Calculated properties

GeLi₂Pt [F4̄3m, No. 216] / PBEsol with the coupling to phonons / Sommerfeld constant γ: 4.87 mJ/(mol K²)
YGe [Pnma] / PBEsol with the coupling to phonons / Sommerfeld constant γ: 2.71 mJ/(mol K²)